DFT results

Q: What does transition-state theory on optB88-vdW//r2SCAN+rVV10 give for the reaction O-H* + CoCp2 → O-Co(C5H5)* + CpH (CoCp2 = bis(cyclopentadienyl)cobalt) at a full inhibitor layer of acetic acid (bound by AcOH + OH* → C2H3O2* + H2O; 0.7 per nm²) on methylated amorphous SiO$_2$ with 2.8 Si-CH$_3$/nm² and 1.4 OH/nm² (model of SiOCH) (lateral cell area 1.45 nm², under 10 Pa of gas) (remark: not checked against measurements; one patch of a glass that a learned potential made; the slab may have a lower form; with estimated vibrations)?
A: The E$_A$ (Arrhenius) for volatile product desorption at 250 °C is 1.11 eV and the lg(k$_{des}$/s⁻¹) for gaseous product desorption, T = 250 °C is 8.5.

Q: What does r2SCAN+rVV10//rev-vdW-DF2 give for the reaction SiClF3* → SiClF2* + F* on Ni/Si-terminated NiSi(111) (remark: not checked against measurements)?
A: The surface reaction energy ΔE, each adsorbate in its own cell is -1.25 eV.

Task: estimate the harmonic transition-state theory on RPBE//rev-vdW-DF2 result for the reaction SiH2Cl2* → SiHCl2* + H* on Si-terminated C54-TiSi2(111) (remark: no saddle, as the path falls straight to the products).
Answer: log10 of the site-normalized backward rate constant in s⁻¹ at unit coverages, 300 °C 9.5 and log10 of the probability of reaction per surface impingement from the gas at 300 °C -6.4

Q: What does r²SCAN give for an In atom (with a share of the trapped electrons; neighbours O at 2.24, 2.25, 2.44 and 2.63 Å; nearest metal Ga at 3.15 Å; 3.74 Å from the defect) at an O vacancy holding one H (charge -1; as H on metal; the missing O was bonded to 2 In and 1 Ga; nearest metals Ga at 1.7 Å, In at 2.6 Å, Ga at 3.2 Å, Zn at 3.3 Å and In at 3.5 Å) in amorphous InGaZnO4 of low density (4.75 g/cm³) (remark: such values missed their lab check, which had only other elements; a learned potential made the glass; it may ionize in a larger cell; metals trap two of the electrons, and in HSE06 such forms are almost never as stable as charge +1)?
A: The nuclear quadrupole interaction constant C_Q(¹¹⁵In) is 188 MHz and the electric field gradient asymmetry parameter is 0.74.

Task: estimate the r2SCAN+rVV10 result for initially bare CoSi2(111), ending in a Si-Co-Si trilayer, after adsorbing 0.9 H per nm² (1.10 nm² surface cell).
Answer: mean QTAIM (Bader) atomic charge in the starting surface, surface Co subsequently bonded to 1 added H -1.02 e, mean net atomic charge (Bader) after modification, surface Co with 1 added H neighbors -0.83 e, starting mean length of the surviving Co–Si back bonds at surface Co to which 1 added H will be bonded 2.287 angstrom and mean bond distance from surface Co carrying 1 added H to its back-bonded Si neighbors, intact bonds, after modification 2.315 angstrom

Task: estimate the HSE06 on r2SCAN+rVV10 geometries result for orthorhombic Pca2₁ HfO$_2$ ((101)-oriented film, 0% biaxial strain) (remark: not checked against measurements).
Answer: calculated bandgap energy 6.1 eV

Q: What does detailed balance with unit sticking on r2SCAN+rVV10//rev-vdW-DF2 give for SiH3N(CH3)2 adsorbed on W(110) (remark: the same calculation in rev-vdW-DF2 missed its lab check on binding energies)?
A: The log10 of the rate constant for desorption in s⁻¹ at 200 °C is -20.7, the log10 of the rate constant for desorption in s⁻¹ at 300 °C is -13.7 and the log10 of the rate constant for desorption in s⁻¹ at 400 °C is -8.9.

Q: What does HSE06-D3(BJ)//r2SCAN+rVV10 give for bis(ethylcyclopentadienyl)ruthenium adsorbed on a full inhibitor layer of acetic acid (bound by AcOH + OH* → C2H3O2* + H2O; 5.4 per nm²), less one molecule per cell, on amorphous Al2O3 with 7.2 OH per nm² (1.11 nm² cell) (remark: not checked against measurements; includes a rearrangement of the surface; one patch of a glass that a learned potential made; the reference layer relaxed to a lower form; the slab has a lower form)?
A: The E$_{ads}$ of the molecule (negative = bound) is -0.95 eV.

Task: estimate the DD-r2SCAN result for carbon replacing oxygen (C$_\text{O}$) in β-gallia (3-coordinate O site, mean O–Ga bond length 1.91 Å, spin-only moments 1 μB (charge +3) and 0 μB (charge +2), charge +3 in a higher-lying local minimum) (remark: it has rearranged away from the named sites; one charge is never the lowest (negative U); such values missed their lab check).
Answer: 0 K emission peak width (FWHM) for capture of a CBM electron by the +3 charge state 0.61 eV

Task: estimate the r2SCAN+rVV10 result for hexagonal wurtzite AlN with compensating cation and N vacancies at sublattice site fractions of 4.17% and 4.17% respectively (σ = 0, Al$_{46}$N$_{46}$ supercell).
Answer: c-axis longitudinal speed of sound under open-circuit conditions 10.35 km s⁻¹

Q: What does r2SCAN+rVV10 give for w-Al$_{0.75}$Sc$_{0.25}$N with 12.5% Hf and 4.17% compensating vacancies on the cation sublattice (stress-free, Al$_{28}$Sc$_{12}$Hf$_6$N$_{48}$ SQS supercell, one configuration)?
A: The mean Z*$_⊥$(Al), perpendicular to c is 2.68 e, the average Born effective charge of Al along the c axis is 2.83 e, the mean Z*$_⊥$(Hf), perpendicular to c is 3.69 e, the average Born effective charge of Hf along the c axis is 4.45 e, the mean Z*$_⊥$(Sc), perpendicular to c is 3.05 e and the average Born effective charge of Sc along the c axis is 3.40 e.

Q: What does rev-vdW-DF2 give for Ta((CH3)3CN)(N(CH3)2)3 adsorbed on Al-terminated Al3Ta(110) (remark: this method missed its lab check on binding energies)?
A: The harmonic-oscillator adsorption free energy at 10 Pa, 200 °C is -0.65 eV, the harmonic-oscillator adsorption free energy at 10 Pa, 300 °C is -0.27 eV and the harmonic-oscillator adsorption free energy at 10 Pa, 400 °C is 0.12 eV.